Compound  Space group  Case  Method  Result
MgCu4Sb2  P4/mmm  -  DFT-r2SCAN  ΔHf 0.06 eV per atom
Te₃Se₃  R3  -  r²SCAN+rVV10  ΔHf -0.01 eV per atom
Cd4Se3S  Pmn21  (120) surface  DFT-r2SCAN  γ_surf 0.35 J/m²
Li-Pd compound Li₂Pd₃  R3̄m  -  DFT-r2SCAN  theoretical density 7.92 g/cm^3; formation energy ΔEcp relative to the most competing phases 54 meV atom⁻¹; cohesive energy per atom 3.41 eV per atom; electronic density of states at the Fermi level N(EF) 0.44 per eV per atom
ordered Ga₀.₇₅Al₁.₂₅O₃  Cm  temperature: 300  Boltzmann equation in r²SCAN  average κL at 300 K (BTE, r2SCAN) 21.88 W/(m·K); lattice thermal conductivity along the least conductive direction at 300 K (r2SCAN) 14.9 W/(m·K); κph anisotropy ratio (max/min, 300 K, r2SCAN-BTE) 2.24; mean relative phonon linewidth at 300 K (BTE, r2SCAN) 0.88 %; ratio of coherence conductivity κc to total lattice thermal conductivity κL at 300 K (BTE with the r2SCAN functional) 2.13 %
TiSnO4  Pbca  -  DFT-r2SCAN  theoretical density 5.64 g/cm^3; formation energy ΔEcp relative to the most competing phases 20 meV atom⁻¹; cohesive energy per atom 5.80 eV per atom
Cs3MnO3  P-1  -  r²SCAN+U  shear modulus μ 12 GPa; Young's modulus E 33 GPa
tungsten trioxide (101̄0)  P31m  -  DFT-r2SCAN  γ_surf 0.48 J/m²
C40 titanium disilicide  -  spin-orbit: if heavy  DFT-r2SCAN  300 K resistivity of 8-nm-wide square nanowires from r2SCAN, corrected for spin-orbit interaction where applicable 23.7 micro-ohm cm
lanthanum tristannide  R3̄m  -  DFT (LDA)  theoretical density 7.89 g/cm^3; formation energy ΔEcp relative to the most competing phases 35 meV atom⁻¹; electronic density of states at the Fermi level N(EF) 0.53 per eV per atom
silicon phosphide  P6₃/mmc  -  HSE06+D3  net magnetization 0.00 μB per atom
AgScSe2  P-3m1  temperature: 300  Boltzmann equation in PET-MAD, on a structure that the potential relaxed and DFT didn't  average κL at 300 K (MLIP, BTE) 1.13 W/(m·K); lattice thermal conductivity (LTC) along the highest-LTC direction, MLFF-based BTE, 300 K 1.33 W/(m·K); lowest directional lattice thermal conductivity at 300 K from the Boltzmann transport equation with a machine-learning interatomic potential 0.72 W/(m·K); max-to-min anisotropy ratio of the phonon thermal conductivity at 300 K from BTE calculations with a machine-learned force field 1.86; Tr(κL)/3 of the isotope-pure crystal at 300 K from the phonon Boltzmann equation with an ML interatomic potential 1.13 W/(m·K); MLIP-predicted mean relative line width of the phonon modes at 300 K from the Peierls-Boltzmann equation 7.50 %
TlCu3O2  P-3m1  -  r²SCAN+U  ΔHf -0.55 eV per atom
Cu2ZnGaSi2P3S3  P31  (01-11) surface  r²SCAN+rVV10  γ_surf 1.10 J/m²
CaMg₃O₄ (calcium magnesium oxide)  Pm3̄m  -  DD-r²SCANH  computed E_gap 7.09 eV
Sc₂Mg₁₄N₃ (scandium magnesium nitride)  P3̄m1  -  DFT-r2SCAN  theoretical density 2.16 g/cm^3; formation energy ΔEcp relative to the most competing phases 25 meV atom⁻¹; cohesive energy per atom 3.00 eV per atom; electronic density of states at the Fermi level N(EF) 0.26 per eV per atom